1. MnGeOSe in P2<sub>1</sub>/c: r2SCAN shifted to the HSE06 gap refractive index at long wavelengths 2.77, electronic permittivity 7.66, refractive index at 589 nm 3.22, birefringence at long wavelengths 0.267, birefringence at 589 nm 0.520, onset of direct absorption at 1 per μm 2.20 eV
2. MoFe in R-3m: r²SCAN formation energy 0.14 eV/atom